DFT results

- dissociative electron ionisation of an isolated CrO2(NH2)2 molecule giving neutral CrO(NH2)2, O⁺ and 2 outgoing electrons: r2SCAN-D4//ωB97X-D3(BJ) (remark: not checked against measurements; the double hybrid and the other functionals disagree; a structure keeps a stray imaginary mode) thermochemical reaction threshold ΔE(0 K) 19.13 eV
- gas-phase ion-pair formation e⁻ + HfBr(NMe2)3 → HfBr(NMe2)2⁺ + NMe2⁻ + e⁻: B2GP-PLYP-D3(BJ)//ωB97X-D3(BJ) (remark: not checked against measurements) thermochemical reaction threshold ΔE(0 K) 9.75 eV
- dissociative electron ionisation of an isolated HN3 molecule into NNN⁺, atomic hydrogen and 2 outgoing electrons, parent molecule: hydrazoic acid: ωB97M-V//ωB97X-D3(BJ) thermochemical reaction threshold ΔE(0 K) 14.68 eV
- the gas-phase ion-pair formation e⁻ + CF2CFCF2 → CF2=C=CF2⁺ + F⁻ + e⁻, parent molecule: pentafluoroallyl radical: B2GP-PLYP-D3(BJ)//ωB97X-D3(BJ) (remark: not checked against measurements) thermochemical reaction threshold ΔE(0 K) 9.31 eV
- dissociative attachment process e + YI2 → I + YI⁻ in the gas phase: r2SCAN-D4//ωB97X-D3(BJ) (remark: not checked against measurements; includes a large, rough spin-orbit shift) thermochemical reaction threshold ΔE(0 K) 2.75 eV
- reaction Bi(SH)2(g) + e⁻ → Bi(SH)⁺(g) + SH⁻(g) + e⁻: r2SCAN-D4//ωB97X-D3(BJ) (remark: not checked against measurements) thermochemical reaction threshold ΔE(0 K) 7.60 eV
- gas-phase dissociative ionization e⁻ + SiF2(OiPr) → SiF2⁺ + OiPr + 2 e⁻: ωB97M-V//ωB97X-D3(BJ) (remark: not checked against measurements) thermochemical reaction threshold ΔE(0 K) 13.50 eV
- the gas-phase dissociative ionization e⁻ + TiCl2(OMe)2 → TiCl(OMe)2 + Cl⁺ + 2 e⁻: ωB97M-V//ωB97X-D3(BJ) (remark: not checked against measurements) thermochemical reaction threshold ΔE(0 K) 16.95 eV